DFT results

## HfCuSi$_{2}$, (100)-oriented slab, roughly 7 Å in thickness, outermost Cu sites occupied by Ag
HSE06 results
theoretical electronic band gap: 0.00 eV